Computed values

Within r2SCAN on r2SCAN+rVV10 geometries, a W atom (in F5W; bonded to 5 F, and to O of the surface) of the adsorbed product of the step O-H* + WF6 → O-WF5* + HF on hydroxylated rutile SnO2(110), with 4.7 terminal OH and 4.7 bridging OH per nm² (coverage 0.78 per nm²) (remark: the product may have lower forms) is found to have a Bader charge on W in the ground state of 3.34 e.
A surface W atom (bonded to H and 10 W, and to N of the adsorbate; 0.1 Å above the adsorbate-free surface's top heavy atom) beside the adsorbed product of the step N2H4 → NHNH2* + H* (N2H4 dissociates at a bond to H) on adsorbate-free W(110) (coverage = 0.88/nm2) was studied in r2SCAN on r2SCAN+rVV10 geometries (remark: the product may have lower forms), where its Bader charge on W in the ground state equals 0.39 e and its Bader charge of W with the core hole (hole charge included) equals -0.18 e.
Within r²SCAN, the hydrogen–rhenium complex (H<sub>i</sub>–Re<sub>W</sub>) in 2H-tungsten(IV) selenide (2H polytype, at the measured lattice, charge 0, atom: W with 1 H at 1.81 Å and 6 Se at 2.52 to 2.58 Å, 1.8 Å from the defect) is found to have a ground-state Bader charge of W of 1.17 e and a Bader charge difference Δq of W (defective minus pristine crystal) of 0.09 e.
Within r2SCAN on r2SCAN+rVV10 geometries, a W atom (in F4W; bonded to 4 F, and to Ta of the surface) of reacted WF6 (split into F4W (on Ta) and 2 × F (on Ta)) on bare Ta(110) (coverage 0.81 per nm²) (remark: other products may be lower) is found to have a Bader charge on W in the ground state of 1.28 e, a Bader charge of W with the core hole (hole charge included) of 0.94 e and a core-hole-induced increase in the adsorbate's Bader electron count (overestimates CT) of 1.23.
Within r²SCAN, a tungsten substitutional (W<sub>Mo</sub>) in molybdenum (space group Im-3m, cubic) (periodic simulation cell of 108 sites) is found to have a QTAIM atomic charge q(W) of -0.18 e, a closest W-Mo contact of 2.73 Å, a displacement of W from the ideal lattice site of 0.00 Å, a number of nearest neighbors of the W atom of 8, an Ω<sub>rel</sub> of 0.3 Å³ and a one-third of the trace of the elastic dipole tensor of 0.5 eV.
A W atom (bonded to 5 Cl, and to 2 Si and 2 Ti of the surface) of intact adsorbed WCl5 on clean C54 TiSi<sub>2</sub>(001) surface (coverage = 0.64/nm2) was studied in r2SCAN on r2SCAN+rVV10 geometries (remark: the thin slab distorts; the surface is metastable, as it has a lower form; at best metastable, as a reacted form is lower), where its Bader charge on W in the ground state equals 1.22 e, its Bader charge of W with the core hole (hole charge included) equals 0.72 e, its W local magnetic moment (spin part, ground state) equals 0.76 μB, its spin moment on the tungsten atom in the core-hole final state equals -0.03 μB and its core-hole-induced increase in the adsorbate's Bader electron count (overestimates CT) equals 1.31.